| formula | space group | system | functional | remark | result |
|---|---|---|---|---|---|
| monoclinic Sc5SeS5(100) surface | C2/m | slab thickness = 10.9 Å | HSE | - | density of states within about 0.2 eV of the Fermi level 0.181 states/eV per atom |
| β-Co2As2O7 | C2/m | (110) surface, 9.9 Å film | HSE | doubtful: the cells may differ in a second way, such as a distortion that only some of them made, so their differences needn't come from the stated change | electron affinity 4.16 eV |